Calculated properties

Within HSE06-D3(BJ)//r²SCAN+rVV10, the etch step (*Ge)SiHCl2 + H(g) → *Ge• + SiH2Cl2(g) (H• breaking the last Si-Ge back bond, from the Si side) on Ge(111), with one H on each top Ge atom (1.25 nm² cell) (remark: not checked against measurements) is found to have an adsorption energy before reaction (negative if bound) of 0.00 eV and a best-site net reaction energy including product desorption, relative to the separated reactants of -0.81 eV. The reaction N-H* + Si(OMe)4 → N-Si(OMe)3* + MeOH (first ligand exchange) on β-Si3N4(0001) with 6.0 NH2 and 6.0 NH per nm² (1.50 nm² cell) was studied in HSE06-D3(BJ)//r²SCAN+rVV10 with a CCSD(T) cluster correction (remark: not checked against measurements), where its reactant adsorption energy (negative if bound) equals -0.70 eV, its reaction energy after byproduct desorption, relative to the separated reactants equals -0.16 eV, its ΔE (separated reactants → adsorbed products, before desorption) equals -0.31 eV and its desorption energy E$_{des}$ of the gaseous product equals 0.15 eV.